Simulation summary

| Crystal | Space group | Case | Theory | Result |
|---|---|---|---|---|
| tetragonal ZnBeS$_{2}$ | P-4m2 | bands: hse06, direction: fastest, kelvin: 300, field: 100, length: 50 | ensemble Monte Carlo (on r2SCAN's valleys corrected by HSE06) | electron v$_{d}$,max 1.57 10⁷ cm/s; electric field to reach 90% of the maximum electron drift velocity 160 kV/cm; electron velocity roll-off from the peak field E$_{p}$ to 2E_p 17 %; electron v$_{d}$ (100 kV/cm) 1.19 10⁷ cm/s; electron ⟨E⟩ at 100 kV/cm 0.077 eV; transient electron drift velocity averaged over the initial 50 nm at 100 kV/cm 1.12 10⁷ cm/s |
| delafossite copper aluminum oxide | R-3m | temperature: 500 | DFT (r2SCAN) | largest principal value of the r2SCAN BTE lattice thermal conductivity tensor at 500 K 35.59 W/(m K); isotopically pure average lattice thermal conductivity at 500 K (r2SCAN, BTE) 31.77 W/(m K); four-phonon (4ph) share of scattering among the phonons responsible for heat transport at 500 K from the Peierls–Boltzmann equation in r2SCAN 12.7 %; phonon mean-free-path at a normalised accumulated thermal conductivity of 0.5 at 500 K (Peierls–Boltzmann equation, r²SCAN) 28.5 nm; aa component of the lattice thermal conductivity tensor at 500 K (BTE with r2SCAN force constants) 29.52 W/(m K); lattice thermal conductivity along the b axis at 500 K (BTE, r2SCAN) 29.52 W/(m K) |